Simulation summary

At the RPBE level, Ti diffusion along the [1-210] symmetric tilt boundary with a (20-21) boundary plane in hcp Ru (remark: the same calculation in r2SCAN missed its lab check) shows a Q ∥ [1-210] (incl. any defect formation) of 2.94 eV, a Q ∥ [10-1-4] (incl. any defect formation) of 4.22 eV, a minimum activation energy over directions, referenced to bulk diffusion of -1.79 eV and an E_a,gb(min) − E_a,bulk + ΔE_seg of -2.26 eV.